With r²SCAN on HSE06 geometries, we obtain for Ir substituting for Hf (Ir_{Hf}) in monoclinic HfO2 (space group P21/c, monoclinic) (charge 0, spin 1/2, about C1 symmetry, nucleus: O with 1 Ir at 1.94 Å and 2 Hf at 2.06 to 2.16 Å, 1.94 Å from the atom with the most spin) a quadrupole coupling eQVzz/h of ¹⁷O of -5.35 MHz and a net spin on the atom (in its Voronoi cell) of 0.082 electrons.